{"compound": "In2GaAs2Sb", "space_group": "P-3m1", "system": "+3.38% shear deformation between [0001] and [1-100]", "method": "r2SCAN+SOC", "density of electronic states g(E) within roughly 0.2 eV on either side of the Fermi level [states/eV per atom]": 0.427, "strain energy per atom [meV atom⁻¹]": 3.012, "shear stress τ [GPa]": 1.277}
{"compound": "HfAuCu4", "space_group": "F-43m", "system": "+2% equibiaxial strain in (001)", "method": "mBEEF", "calculated VBM–CBM gap [eV]": 0.00}